DFT results

When gaseous GeO(OH) (name: hydroxooxogermanium) is calculated with ωB97M-V//ωB97X-D3(BJ) (remark: spin-contaminated), the germanium 4s content of the orbital vacated by vertical electron removal is 39 %, the germanium 4p content of the orbital vacated by vertical electron removal is 27 %, the oxygen 2p content of the orbital vacated by vertical electron removal is 26 % and the r_rms of the orbital vacated on vertical ionisation is 1.6 Å.

When gaseous GeF2Cl (name: chlorodifluorogermyl radical) is calculated with ωB97M-V//ωB97X-D3(BJ), the germanium 4s content of the orbital vacated by vertical electron removal is 32 %, the germanium 4p content of the orbital vacated by vertical electron removal is 23 %, the chlorine 3p content of the orbital vacated by vertical electron removal is 22 %, the fluorine 2p content of the orbital vacated by vertical electron removal is 19 %, the proportion of the orbital losing an electron on vertical ionization that is not described by the free atoms' occupied shells is 5 % and the r_rms of the orbital vacated on vertical ionisation is 1.7 Å.